DFT results

## Ca2AlF7 (Pnma), holes
r²SCAN with spin–orbit coupling results
remark: The holes are so heavy that they may hop rather than move in bands, which the calculation assumes
peak τ-scaled power factor σS²/τ at 300 K: 6.2 ×10¹⁰ W/(m K² s)
peak τ-scaled power factor σS²/τ at 600 K: 5.9 ×10¹⁰ W/(m K² s)
peak τ-scaled power factor σS²/τ at 900 K: 6.1 ×10¹⁰ W/(m K² s)